| Formula | Case | Functional | Remark | Result |
|---|---|---|---|---|
| H-decorated O vacancy near the interface of amorphous SiO₂ on amorphous InGaZnO₄ | d_int = 6.3 Å (in a-InGaZnO₄, from interface #2) | HSE | one site in one model | total spin magnetic moment (q = +1) 0.00 μ_B; nearest-neighbour distance of the H atom (H–Zn), q = +1 1.675 Å; q_IAO(H), charge state +1 -0.41 e |
| substitutional V on the Mo site in freestanding monolayer 2H-MoSe₂ | - | HSE | such sites, shapes and spins missed their lab check | net spin magnetic moment (q = -1) 0.0 μ_B; nearest-neighbour V–Se distance in charge state -1 2.46 Å; V Bader charge, charge state -1 1.32 e |
| H interstitial near where pseudomorphic Al₀.₂₅Ga₀.₇₅N meets the (0001) face of GaN | 2.7 Å into the GaN from interface 1, the Ga face, (0001), of GaN against Al0.25Ga0.75N, bonded to 1 Ga + 1 N at charge +1, bonded to 3 Ga at charge -1 | HSE | one site in one model | total spin magnetic moment (q = 0) 1 μ_B; q_IAO(H), charge state 0 0.05 e; peak single-atom spin from Hirshfeld population analysis, on H, in the 0 charge state 0.36 μ_B |
| oxygen vacancy (V_O) close to the interface between amorphous HfO₂ and amorphous InGaZn₄O₇ | 3.1 Å from interface 2 in a-HfO₂, coordinated by 3 Hf and 1 Zn | HSE | one site in one model | total spin magnetic moment (q = +1) 1 μ_B; d_min(Zn-Hf) across the vacancy, q = +1 3.12 Å; peak single-atom spin from Hirshfeld population analysis, on Hf, in the +1 charge state 0.23 μ_B |
| V_Si near the fully strained Si₀.₇₅Ge₀.₂₅/Si(001) heterointerface | z = 7.6 Å into Si₀.₇₅Ge₀.₂₅, with z = 0 at interface 1, site surrounded by 1 Ge and 3 Si nearest neighbours | HSE | one site in one model | total spin magnetic moment (q = +1) 1 μ_B; d_min(Si-Ge) across the vacancy, q = +1 3.01 Å; peak single-atom spin from Hirshfeld population analysis, on Si, in the +1 charge state 0.40 μ_B |
| interstitial H in the Al₂O₃/Si(001) interface region | 6.4 Å into the amorphous Al2O3 from interface 2, the lower (001) face of Si against Al2O3, bonded to 1 O at charge +1, bonded to 2 Al at charge -1 | HSE | one site in one model | total spin magnetic moment (q = -1) 0.00 μ_B; nearest-neighbour distance of the H atom (H–Al), q = -1 1.715 Å; q_IAO(H), charge state -1 -0.25 e |
| Si dangling bond (backed by two Si and one O) with P in place of the Si near the interface of HfO2 on Si(001) | 0.5 Å below the upper HfO₂/Si(001) interface (interface 1), in the Si | HSE | one site in one model | total spin magnetic moment (q = -2) 0.00 μ_B; nearest-neighbour distance of the P atom (P–Si), q = -2 2.202 Å; q_IAO(P), charge state -2 -0.53 e |
| S-decorated O vacancy near the interface of amorphous HfO₂ on amorphous InGaZnO₄ | d_int = 0.8 Å (in a-InGaZnO₄, from interface #1) | HSE | one site in one model | total spin magnetic moment (q = +3) 1 μ_B; nearest-neighbour distance of the S atom (S–O), q = +3 1.605 Å; q_IAO(S), charge state +3 0.39 e; peak single-atom spin from Hirshfeld population analysis, on S, in the +3 charge state 0.52 μ_B |
| vacancy of Sn beside a vacancy of S in free-standing monolayer 1T-SnS2 | - | HSE | such sites, shapes and spins missed their lab check | net spin magnetic moment (q = +2) 0.0 μ_B; net spin magnetic moment (q = +1) 1 μ_B; net spin magnetic moment (q = 0) 0.0 μ_B; net spin magnetic moment (q = -1) 1 μ_B; net spin magnetic moment (q = -2) 0.0 μ_B |
| a Si vacancy near the interface of SiO2 on 4H-SiC(11-20) | 5.3 Å into the 4H-SiC from interface 2, at a site bonded to 4 C | HSE | one site in one model | total spin magnetic moment (q = -2) 2 μ_B; minimum C–C distance across the vacancy (q = -2) 3.29 Å; peak single-atom spin from Hirshfeld population analysis, on C, in the -2 charge state 0.54 μ_B |
| V_S vacancy in freestanding 1L-WS₂ (2H phase) at biaxial strain ε = +4% (tensile) | - | HSE | such sites, shapes and spins missed their lab check | net spin magnetic moment (q = 0) 0.0 μ_B; net spin magnetic moment (q = -1) 1 μ_B |
| one B atom on free-standing pristine monolayer h-BN | at the transition state for passing through | rev-vdW-DF2 on r2SCAN+rVV10 geometries | bonds of the sheet break open; changing places with one of the sheet's atoms may be far easier | total magnetic moment 1 μ_B |
| substitutional Sn on an Ga site with added H near the amorphous Al₂O₃/amorphous InGaZnO₄ interface | d_int = 6.9 Å (in a-InGaZnO₄, from interface #1) | HSE | one site in one model | total spin magnetic moment (q = +2) 0.00 μ_B |
| Co substitutional at the Pt site of freestanding single-layer 1T-PtSe₂ | - | HSE | may be a broken-symmetry spin state; such sites, shapes and spins missed their lab check | net spin magnetic moment (q = 0) 1 μ_B |
| Cl substitutional at the S site of freestanding single-layer 1T-PtS₂ | - | HSE | the spin is unsure; such sites, shapes and spins missed their lab check | net spin magnetic moment (q = -1) 2 μ_B |
| an O vacancy near the interface of amorphous HfO2 on amorphous In3GaZn2O8 | 1.2 Å into the amorphous HfO2 from interface 2, at a site bonded to 3 Hf | HSE | one site in one model; the defect moves or rebonds away from this site | total spin magnetic moment (q = +2) 0.00 μ_B; minimum Hf–Hf distance across the vacancy (q = +2) 3.26 Å |
| •N≡Ga3 center near the interface of Al₂O₃ on GaN(0001) | distance from interface 2 1.2 Å, within GaN, (0001̄) N-face in contact with Al₂O₃ | HSE | one site in one model | total spin magnetic moment (q = 0) 1 μ_B; nearest-neighbour distance of the N atom (N–Ga), q = 0 1.937 Å; q_IAO(N), charge state 0 -0.57 e; peak single-atom spin from Hirshfeld population analysis, on N, in the 0 charge state 0.77 μ_B |
| near-interfacial H_i defect in a heterostructure of HfO₂/SiO₂ on Si₀.₇₅Ge₀.₂₅(001) epitaxially strained to Si | Si₀.₇₅Ge₀.₂₅ side of interface 4 with SiO₂ (lower Si₀.₇₅Ge₀.₂₅(001) face), distance 0.4 Å, bonded neighbors 2 Si for charge +1 and 1 Si for charge -1 | HSE | one site in one model | total spin magnetic moment (q = -1) 0.00 μ_B; nearest-neighbour distance of the H atom (H–Si), q = -1 1.547 Å; q_IAO(H), charge state -1 -0.23 e |
| threefold-coordinated Ge atom with three Ge neighbors close to the interface of Ge(001) with nitrided GeO₂ | in the germanium, 0.9 Å away from interface 2 | HSE | one site in one model | total spin magnetic moment (q = 0) 1 μ_B; nearest-neighbour distance of the Ge atom (Ge–Ge), q = 0 2.472 Å; q_IAO(Ge), charge state 0 0.06 e; peak single-atom spin from Hirshfeld population analysis, on Ge, in the 0 charge state 0.47 μ_B |
| nitrogen vacancy near the interface of silicon (001) with Si₃N₄ | 3-coordinated site (all Si) in amorphous Si₃N₄, 0.3 Å away from interface 1 | HSE | one site in one model; the defect moves or rebonds away from this site | total spin magnetic moment (q = -1) 0.00 μ_B; minimum Si–Si distance across the vacancy (q = -1) 2.57 Å |
| an O vacancy near the interface of HfO2/SiO2 on Si(001) | 4.5 Å into the amorphous HfO2 from interface 2, the first interface of SiO2 with HfO2, at a site bonded to 3 Hf | HSE | one site in one model | total spin magnetic moment (q = +1) 1 μ_B; minimum Hf–Hf distance across the vacancy (q = +1) 3.80 Å; peak single-atom spin from Hirshfeld population analysis, on Hf, in the +1 charge state 0.46 μ_B |
| C_O in free-standing monolayer BiOCl | - | HSE | such sites, shapes and spins missed their lab check | net spin magnetic moment (q = 0) 0.0 μ_B; nearest-neighbour C–O distance in charge state 0 1.41 Å; C Bader charge, charge state 0 -0.45 e; net spin magnetic moment (q = -1) 1 μ_B; nearest-neighbour C–Bi distance in charge state -1 2.24 Å; C Bader charge, charge state -1 -1.20 e |
| near-interface O vacancy in SiO₂/GaN(11̄00) | 2-coordinated site (all Si) in amorphous SiO₂, 5.4 Å away from interface 2 | HSE | one site in one model | total spin magnetic moment (q = 0) 0.00 μ_B; minimum Si–Si distance across the vacancy (q = 0) 2.44 Å |
| one Sb atom on free-standing monolayer 1T-SnS2 with two S vacancies, one in each face and as close as they can be | at its deepest site | r2SCAN+rVV10 | - | net spin moment 1 μ_B |
| Si DB backed by three O atoms near the Si₀.₅Ge₀.₅(001)/SiO₂ interface, Si₀.₅Ge₀.₅ strained to Si | d_int = 3.2 Å (in a-SiO₂, from interface #2) | HSE | one site in one model | total spin magnetic moment (q = 0) 1 μ_B; nearest-neighbour distance of the Si atom (Si–O), q = 0 1.63 Å; q_IAO(Si), charge state 0 1.40 e; peak single-atom spin from Hirshfeld population analysis, on Si, in the 0 charge state 0.63 μ_B |
| N-decorated O vacancy near the interface of amorphous Al₂O₃ on amorphous InGaZn₄O₇ | d_int = 0.1 Å (in a-Al₂O₃, from interface #1) | HSE | one site in one model | total spin magnetic moment (q = -1) 0.00 μ_B; nearest-neighbour distance of the N atom (N–Al), q = -1 1.865 Å; q_IAO(N), charge state -1 -1.48 e |
| F/h-BN (one atom on a pristine free-standing monolayer) | at the landing position | HSE06-D3(BJ) on r2SCAN+rVV10 geometries | - | total magnetic moment 1 μ_B; calculated gap between the highest occupied and lowest unoccupied states at Γ for a sheet supercell of 72 atoms 0.39 eV |
| mixed Mo/S divacancy in a suspended 2H-MoS₂ monolayer | - | HSE | may be a broken-symmetry spin state; such sites, shapes and spins missed their lab check | net spin magnetic moment (q = 0) 0.0 μ_B |
| one S atom on free-standing pristine hexagonal bilayer SiO2 | at the transition state for passing through | HSE06-D3(BJ) on r2SCAN+rVV10 geometries | - | total magnetic moment 2 μ_B; calculated gap between the highest occupied and lowest unoccupied states at Γ for a sheet supercell of 84 atoms 2.69 eV |
| O dangling bond (backed by one Si) with F in place of the O near the interface of SiO2 on Si(001) | d_int = 4.0 Å (in a-SiO₂, from interface #1) | HSE | one site in one model | total spin magnetic moment (q = 0) 0.00 μ_B; nearest-neighbour distance of the F atom (F–Si), q = 0 1.573 Å; q_IAO(F), charge state 0 -0.54 e |
| V_O with 2 added H near the m-HfO₂(001)/a-SiO₂ interface | at a depth of 1.5 Å in monoclinic HfO₂ from interface 1 | HSE | one site in one model | total spin magnetic moment (q = +2) 0.00 μ_B |
| substitutional Al on an Ga site with added H near the amorphous Al₂O₃/amorphous InGa₃Zn₂O₈ interface | d_int = 0.3 Å (in a-InGa₃Zn₂O₈, from interface #1) | HSE | one site in one model | total spin magnetic moment (q = +1) 0.00 μ_B |